Calculated properties

Q: What does GGA-PBEsol give for diffusion of zirconium along the Σ3 (112)[1-10] symmetrical tilt grain boundary in face-centered cubic copper (remark: the same calculation in r2SCAN missed its lab check)?
A: The Em(Zr_Cu–V_Cu) along [1-10] is 0.83 eV, the Em(Zr_Cu–V_Cu) along [11-1] is 1.45 eV, the zirconium interstitial or interstitialcy migration barrier in the [1-10] direction is 0.88 eV and the zirconium interstitial or interstitialcy migration barrier in the [11-1] direction is 1.42 eV.